Mg2Sc2Co (space group I4/mmm) by SOGGA11 => volume 21.6 Å³/atom
calcium palladium boride (CaPd3B) (space group No. 99) by LDA (VWN) => density of states within about 0.2 eV of the Fermi level 0.361 states/eV per atom
calcium magnesium sulfide (CaMgS2) (space group No. 123) by PET-OMat-S (machine-learned potential) => lowest optical phonon at the zone centre (negative if imaginary) 112.4 cm⁻¹
intermetallic MgScRuCu (space group No. 216) by DFT (LDA) => density of states within about 0.2 eV of the Fermi level 0.302 states/eV per atom, mean Fermi velocity 3.963 10⁵ m/s
Hf2TaSe4Te2 (space group No. 156) by HSEsol+SOC => computed band gap 0.00 eV
MgB2GeO6 (space group No. 148) by AFQMC => cohesive energy 5.957 eV/atom
Mg3V2O8 (space group Cmce), +1% biaxial strain in the (001) plane by PET-MAD-S 1.6+D3(BJ) (machine-learned potential) => energy relative to the unstrained cell 1.484 meV/atom, mean in-plane stress, positive in tension 2.159 GPa
Na2YSbTe4 (space group No. 10) by DFT (r2SCAN) => mean distance from the Na site to its 6 nearest neighbours 3.253 Å
ordered Mg0.25Cd0.25Zn0.5Te (space group No. 160) by DFT-PBEsol => elastic constant C13 28.20 GPa, elastic constant C33 79.17 GPa, elastic constant C44 13.37 GPa, Poisson's ratio (Hill average) 0.330, longitudinal speed of sound in a polycrystal 3.529 km/s, transverse speed of sound in a polycrystal 1.776 km/s
Rb2LiSbCl6 (space group No. 225), cell parameters taken from Rb2LiAlCl6 by G0W0+BSE => refractive index at 589 nm with excitons 2.019
ordered InP0.5Sb0.5 (space group No. 26) by hybrid DFT (HSE06) => density 5.283 g/cm³, mean distance to the nearest neighbour 2.630 Å, lattice constant a 4.386 Å, lattice constant b 7.605 Å, lattice constant c 7.207 Å, mean distance from the In site to its 4 nearest neighbours 2.696 Å
PdCu (space group C2/m) by hybrid DFT (HSE06) => density of states within about 0.2 eV of the Fermi level 0.227 states/eV per atom, mean Fermi velocity 8.763 10⁵ m/s
calcium rhodium aluminum silicide (CaRhAl4Si2) (space group No. 123) by DFT (r2SCAN) => energy of formation -0.57 eV/atom
intermetallic V5RhAl2 (space group No. 115) by DFT (LDA) (remark: doubtful: it includes the strain energy of another functional's geometry) => energy of formation -0.33 eV/atom
vanadium iridium silicide (VIrSi) (space group No. 216) by PBEsol+DMFT => computed band gap 0.25 eV
AsVO4 (space group I41/amd) by hybrid DFT (HSE06) => computed band gap 2.49 eV